Computed values

Within r²SCAN-D4//ωB97X-D3(BJ), the gas-phase dissociative electron attachment e⁻ + InMe2(NEt2) → InMe2⁻ + NEt2 (remark: not checked against measurements) is found to have a thermochemical threshold energy at 0 K of 1.21 eV.

Within r²SCAN, cleavage on the (110) plane of MoSi2 (space group I4/mmm) (C11b structure, cut between atomic planes 2.26 Å apart, with Mo and Si outermost on both sides) is found to have a traction (at a rigid opening of 0.15 Å) of 20.4 GPa, a traction (at a rigid opening of 0.3 Å) of 31.0 GPa, a traction (at a rigid opening of 0.45 Å) of 35.2 GPa, a traction (at a rigid opening of 0.53 Å) of 35.8 GPa, a traction (at a rigid opening of 0.6 Å) of 35.5 GPa and a traction (at a rigid opening of 0.8 Å) of 32.3 GPa.

An ordered monolayer of the thiol C6HF5S (R-SH → RS* + H*, R = pentafluorophenyl, H* on a surface anion) on adsorbate-free Cu2O(111) (grafting density 2.15 molecules/nm², 2 per simulation cell) was studied in BEEF-vdW on rev-vdW-DF2 geometries (remark: this kind of calculation missed its lab check; such changes were mostly too negative; a non-stoichiometric surface may be more stable; includes a rearrangement of the surface), where its change in work function on coating (the step in the vacuum level, with no band bending) equals 0.05 eV.

A Zn atom (neighbours O at 1.91, 1.92 and 2.08 Å; nearest metal Ga at 2.82 Å; 1.88 Å from the defect) at an O vacancy (charge +1; the missing O was bonded to 1 In, 1 Ga and 1 Zn; nearest metals In at 1.7 Å, Zn at 1.9 Å, Ga at 2.7 Å, Zn at 2.9 Å and Zn at 3.6 Å) in reduced-density amorphous InGaZnO4 (ρ = 4.75 g cm⁻³) was studied in r²SCAN (remark: not checked against measurements; a learned potential made the glass; the isotropic part lacks core polarization; this form is never the stable one in HSE06), where its isotropic ⁶⁷Zn hyperfine coupling equals 221 MHz, its principal ⁶⁷Zn hyperfine value (smallest in size) equals 211 MHz, its principal ⁶⁷Zn hyperfine value (middle in size) equals 214 MHz and its principal ⁶⁷Zn hyperfine value (largest in size) equals 240 MHz.

Within harmonic transition-state theory on rev-vdW-DF2, the reaction SiH2N(C(CH3)(NCH3))(CH3)* → SiHN(C(CH3)(NCH3))(CH3)* + H* on Co/Si-terminated CoSi(100) (remark: this method missed its lab check on barriers) is found to have a log10 of the forward rate constant in s⁻¹ (200 °C) of 10.0, a log10 of the forward rate constant in s⁻¹ (300 °C) of 10.6, a log10 of the forward rate constant in s⁻¹ (400 °C) of 11.1 and a log10 of the backward rate constant in s⁻¹ (300 °C, per site at unit coverages) of 13.1.

Interstitial titanium (Ti_i) in 4H-CSi (4H polytype, charge +3, spin 1/2, about Cs symmetry, nucleus: C with 4 Si at 1.90 to 2.04 Å and 1 Ti at 2.06 Å, 2.06 Å from the atom with the most spin, mean of 2 alike) was studied in r²SCAN on HSE06 geometries (remark: a mean over unlike nuclei or directions), where its net spin on the atom (in its Voronoi cell) equals 0.060 electrons.

Within r²SCAN molecular dynamics, one impact of a neutral 25 eV Ar atom on initially bare Cu(111), after adding 9.1 Cl per nm² (incident along the normal, aimed at a point 0.1 Å from the middle of the widest gap between the top atoms, on a line that passes 0.09 Å from Cu 0.5 Å below the top and 1.39 Å from Cu 2.5 Å below the top, slab at 0 K, depths below the host's highest atom, negative above it) (remark: one trajectory, not a mean) is found to have a gain in potential energy (at 46.6 fs) of 10.80 eV, a gain in potential energy (at 62.5 fs) of 7.65 eV, a gain in potential energy (at 79.1 fs) of 10.59 eV, a gain in potential energy (at 95.2 fs) of 11.42 eV, a gain in potential energy (at 111.1 fs) of 12.70 eV and a gain in potential energy (at 154.8 fs) of 10.56 eV.

the gas-phase reaction TaF4(NHMe) → TaF4 + NHMe was studied in a collision-limit estimate on PBE0-D3(BJ) (remark: not checked against measurements), where its log10 of an upper bound on the high-pressure rate constant in s⁻¹ (200 °C) equals -21.9, its log10 of an upper bound on the high-pressure rate constant in s⁻¹ (300 °C) equals -14.7 and its log10 of an upper bound on the high-pressure rate constant in s⁻¹ (400 °C) equals -9.7.